DFT results

a-InGaZnO4 at a low density of 4.75 g/cm³, O atom (bonded to 1 In, 1 Ga and 2 Zn; 2.67 Å from the defect) at an O vacancy holding one H (charge +1; as H on metal; the missing O was bonded to 2 In, 1 Ga and 1 Zn; nearest metals Ga at 2.0 Å, In at 2.0 Å, In at 2.5 Å, Zn at 2.8 Å and Zn at 3.5 Å) / DFT-r2SCAN (remark: such values missed their lab check; a learned potential made the glass; the sign means little, as η is near 1) / ¹⁷O C_Q: 2.34 MHz / quadrupolar asymmetry parameter ηQ: 1